TaW5Mo2 in I4/mmm; SCAN+rVV10; average DOS within approximately ±0.2 eV of the Fermi level: 0.439 states/eV per atom
C49 ZrSi$_{2}$; LDA; average DOS within approximately ±0.2 eV of the Fermi level: 0.257 states/eV per atom
LaN$_{2}$ in C2/c, #15; HISS+SOC; average DOS within approximately ±0.2 eV of the Fermi level: 0.215 states/eV per atom
Mo$_{4}$WTa in Cmmm, #65; PBEsol; average DOS within approximately ±0.2 eV of the Fermi level: 0.489 states/eV per atom; arithmetic mean of the Voigt and Reuss shear moduli: 125.1 GPa; E$_{VRH}$: 326.2 GPa; ν$_{H}$: 0.304; aggregate compressional wave velocity V$_{P}$: 5.801 km/s; polycrystalline transverse sound velocity: 3.080 km/s
Hf$_{2}$S in P6$_{3}$/mmc, #194; r2SCAN+rVV10 (remark: doubtful); average DOS within approximately ±0.2 eV of the Fermi level: 0.421 states/eV per atom
LaIrAs in I41md, +1% biaxial strain in the (100) plane; MN15-L; average DOS within approximately ±0.2 eV of the Fermi level: 0.509 states/eV per atom
Ge$_{3}$Sn$_{6}$C in R3m, #160; rev-vdW-DF2; average DOS within approximately ±0.2 eV of the Fermi level: 0.149 states/eV per atom
AlIn$_{2}$P$_{3}$ in P$\bar{3}$m1, #164, -1% (0001) biaxial strain; vdW-DF3-opt2; average DOS within approximately ±0.2 eV of the Fermi level: 0.501 states/eV per atom; energy relative to the unstrained structure: 1.590 meV per atom; mean in-plane stress σ$_{∥}$ (positive = tensile): -1.335 GPa
Al$_{4}$MoNbTi$_{2}$ in Pmmm, #47; HSE06; average DOS within approximately ±0.2 eV of the Fermi level: 0.316 states/eV per atom
ZnPd$_{3}$ in Pm$\bar{3}$m, #221, ε$_{biax}$ = +1.5% in the (001) plane, all other strains zero; LDA; average DOS within approximately ±0.2 eV of the Fermi level: 1.025 states/eV per atom; average Fermi velocity: 3.605 10⁵ m/s; energy relative to the unstrained structure: 7.794 meV per atom; mean in-plane stress σ$_{∥}$ (positive = tensile): 5.756 GPa
CoCN$_{2}$ in P6$_{3}$/mmc, #194; optB86b-vdW; average DOS within approximately ±0.2 eV of the Fermi level: 0.367 states/eV per atom
SnGe in P$\bar{6}$m2, #187, +0.75% [0001] uniaxial strain; HISS; average DOS within approximately ±0.2 eV of the Fermi level: 0.009 states/eV per atom
Cd$_{3}$SeTe$_{2}$ in P$\bar{3}$m1, #164; r2SCAN; average DOS within approximately ±0.2 eV of the Fermi level: 0.307 states/eV per atom
WNi3Ga2 in P4/mmm; WC+SOC; average DOS within approximately ±0.2 eV of the Fermi level: 0.615 states/eV per atom
ScCdSe$_{2}$ in R$\bar{3}$m, #166; r2SCAN; average DOS within approximately ±0.2 eV of the Fermi level: 0.665 states/eV per atom; average Fermi velocity: 3.102 10⁵ m/s; free-carrier plasma energy averaged over all directions: 3.131 eV; Drude ħω_p (ab-plane component): 2.438 eV; Drude plasma energy ħω_p along the c axis: 4.185 eV; orientationally averaged ρλ figure of merit: 18.58 10⁻¹⁶ Ω m²
PdCo$_{2}$FeN in P4/mmm, #123, +2.25% [110]/[001] shear strain; SCAN; average DOS within approximately ±0.2 eV of the Fermi level: 0.555 states/eV per atom; spin polarization near the Fermi level: -74.82 %; maximum site-projected spin moment: 3.027 Bohr magnetons